Computed values

With r²SCAN+D3(BJ), we obtain for CSe₂ in Pa-3 a lowest optical phonon frequency at Γ (imaginary shown as negative) of 25.62 cm-1.

Calculations on Ba₄AuZn in P4/mmm (using the Ba₄CuZn cell parameters) with DFT (r2SCAN) yield a lowest optical phonon frequency at Γ (imaginary shown as negative) of 18.27 cm-1.

Calculations on ordered Zn₂AsI₀.₅Br₀.₅ in I-4 ((100) in-plane biaxial strain of +1.6%, no out-of-plane cell relaxation) with DFT (PBEsol) yield a lowest optical phonon frequency at Γ (imaginary shown as negative) of 30.88 cm-1.

With SevenNet-0 (machine-learned potential), we obtain for Ca₂Ga₄SO₇ in R3m a lowest optical phonon frequency at Γ (imaginary shown as negative) of -50.22 cm-1.

Calculations on Zn4SSeTe2 in R3m with DFT (PBEsol) yield a lowest optical phonon frequency at Γ (imaginary shown as negative) of 35.35 cm-1.

With LDA+SOC, we obtain for Li2TlPO4 in I-42m (-0.5% uniaxial strain along [100]) a lowest optical phonon frequency at Γ (imaginary shown as negative) of 63.18 cm-1.

With DFT (PBEsol), we obtain for SrMgCuSi₂ in I-4m2 a lowest optical phonon frequency at Γ (imaginary shown as negative) of 116.1 cm-1, a phonon-limited in-plane resistivity ρab at 300 K of 11.10 micro-ohm cm, a ρph(300 K) along c of 14.25 micro-ohm cm, an electron-phonon coupling parameter of 0.202 and an electronic mean free path ℓ at 300 K of 17.71 nm.

With DFT (r2SCAN), we obtain for TiRhAl₂ in I4/mmm (at a pressure of 4.5 GPa) a lowest optical phonon frequency at Γ (imaginary shown as negative) of 154.0 cm-1.

Calculations on AgCu in I4₁/amd with SevenNet-l3i5 (machine-learned potential) yield a lowest optical phonon frequency at Γ (imaginary shown as negative) of 105.5 cm-1.

Calculations on As2S2Se in R-3m (on the lattice of Sb2S2Se) with rVV10 yield a lowest optical phonon frequency at Γ (imaginary shown as negative) of -139.4 cm-1.

With DFT-LDA, we obtain for AgIn₂ in Fm-3m a lowest optical phonon frequency at Γ (imaginary shown as negative) of 111.9 cm-1.

With hybrid DFT (HSE06), we obtain for Hf₂Zr₂O in P-3m1 a lowest optical phonon frequency at Γ (imaginary shown as negative) of 67.33 cm-1.

With hybrid DFT (HSE06), we obtain for Pb₆HgSTe₆ in R3m a lowest optical phonon frequency at Γ (imaginary shown as negative) of -29.71 cm-1.

Calculations on Co₃CuAl₄ in P4/mmm with DFT (PBEsol) yield a lowest optical phonon frequency at Γ (imaginary shown as negative) of 119.0 cm-1.

Calculations on Cd2OS in P3m1 (at 1 GPa) with hybrid DFT (HSE06) yield a lowest optical phonon frequency at Γ (imaginary shown as negative) of 46.01 cm-1.

With DFT (r2SCAN), we obtain for La₂ScAlO₆ in R-3 a lowest optical phonon frequency at Γ (imaginary shown as negative) of 33.91 cm-1, a lattice thermal conductivity at 300 K, averaged over x, y and z of 3.124 W/m·K, a lattice thermal conductivity perpendicular to the c axis at 300 K of 2.887 W/m·K, a lattice thermal conductivity κL along c at 300 K of 3.600 W/m·K and an average lattice thermal conductivity of the isotopically pure crystal at 300 K of 3.126 W/m·K.